{"formula": "monoclinic hafnia", "sg": "P21/c", "case": "W(Hf)–V(O) pair", "xc": "hybrid DFT (HSE06)", "binding energy (positive if they attract) (W_Hf(-1) + v_O(-1) → W_Hf–v_O(-2)) [eV]": 1.56}
{"formula": "baddeleyite (zirconium dioxide)", "case": "Si(Zr)–Ti(Zr) pair", "xc": "hybrid DFT (HSE06)", "remark": "the host may rearrange around Si_Zr–Ti_Zr(+3); the host may rearrange around Ti_Zr(+2)", "binding energy (positive if they attract) (Si_Zr(+1) + Ti_Zr(+2) → Si_Zr–Ti_Zr(+3)) [eV]": 0.39}